{"compound": "CsPtGa4Sn2", "space_group": "#123", "system": "(001)-oriented surface", "method": "r²SCAN+rVV10", "electron work function [eV]": 2.2}
{"compound": "MgHfAs2", "space_group": "Pnnm", "system": "(031) surface", "method": "r2SCAN", "surface energy σ [J/m^2]": 1.0}
{"compound": "Sb(N3)3", "space_group": "#148", "system": "(2-1-13)-oriented surface", "method": "r²SCAN+rVV10", "surface energy σ [J/m^2]": 0.2}
{"compound": "Mn4Ir5Au3Al2", "space_group": "#99", "method": "r2SCAN", "ΔE_f [eV per atom]": -0.5}
{"compound": "Ag8Sb6O19", "space_group": "I23", "method": "r2SCAN", "ρ [g/cm³]": 7.50, "E_coh [eV per atom]": 3.83, "Fermi-level density of states [per eV per atom]": 0.029}
{"compound": "B3AsP2", "space_group": "#9", "method": "r²SCAN+rVV10", "bulk elastic modulus [GPa]": 162}
{"compound": "Al2Si2O7", "space_group": "#227", "expt.": "Al2Si2O7 (metakaolinite): density 2.6 g/cm³ (298 K)", "method": "r2SCAN", "ρ [g/cm³]": 4.06, "E_coh [eV per atom]": 6.13}
{"compound": "IrCu2Zn5", "space_group": "#123", "method": "r2SCAN", "ρ [g/cm³]": 10.28, "energy relative to competing phases [meV/atom]": 40, "E_coh [eV per atom]": 2.95, "Fermi-level density of states [per eV per atom]": 0.34}
{"compound": "Ag13Te", "space_group": "#63", "method": "r²SCAN+rVV10", "shear modulus G [GPa]": 24, "Young modulus [GPa]": 66}
{"compound": "Au3Sn", "space_group": "#194", "system": "(10-13)-oriented surface", "method": "r²SCAN+rVV10", "surface energy σ [J/m^2]": 0.8}
{"compound": "Cu2Nb2Se3S", "space_group": "P21/c", "method": "r²SCAN+rVV10", "ΔE_f [eV per atom]": -0.8}
{"compound": "YCuThTe4", "space_group": "#10", "method": "r²SCAN+D4", "net magnetic moment μ [μB per atom]": 0.0}
{"compound": "La2Tl5Sn3", "space_group": "Cmmm", "system": "(010) surface", "method": "the study of adsorption in HSE06 (starting from r²SCAN's structures)", "O adsorption energy (HSE06) [eV]": 0.15}
{"compound": "orthorhombic SiAs2", "space_group": "#55", "method": "HSE06", "theoretical bandgap [eV]": 1.7}
{"compound": "TlBi2", "space_group": "#191", "system": "(30-31)-oriented surface", "method": "r²SCAN+rVV10", "surface energy σ [J/m^2]": 0.5}
{"compound": "Rh2Ti2V2N3", "space_group": "#164", "method": "OFR2", "volume [Å^3/atom]": 11}